Simulation summary

Q: What does HLE17 give for BeZnS2 (Pmn2_1)?
A: The electron effective mass is 0.39 mₑ.

Q: What does rVV10 give for La4H3FCl8 (Imm2) (remark: doubtful)?
A: The hole conductivity effective mass (directional harmonic mean) is 4.134 mₑ.

Task: estimate the r²SCAN result for Mg3Pt2PdGa3 (P31m).
Answer: electronic density of states near the Fermi level (within about 0.4 eV) 0.310 states/eV per atom

Q: What does HSE12 give for chalcopyrite ZnSnN2 (110) (8.4 Å film)?
A: The ionisation energy is 6.23 eV.

Task: estimate the r2SCAN+D3(BJ) result for an isolated sheet of CuGeO3 (C2/m) (2 layers) (remark: not the ground state).
Answer: electron affinity (EA) 5.71 eV

Q: What does r²SCAN give for Nb substituting for Hf in NaBiHf2O6 (C2/m) (1 in 6)?
A: The lattice parameter along the a axis is 11.00 Å, the b is 5.719 Å, the c is 5.458 Å, the average bond length at the dopant site (5 nearest neighbors) is 2.038 Å and the change in average atomic volume is -4.065 %.

Q: What does r2SCAN+D3(BJ)-ATM give for BiSO (100) (I4/mmm) (7.8 Å film)?
A: The theoretical smallest valence-to-conduction band gap at the same k-point is 1.175 eV.

Task: estimate the PBEsol result for Be2ZnTe3 (010) (Cc) (6.1 Å film).
Answer: ionisation energy 5.33 eV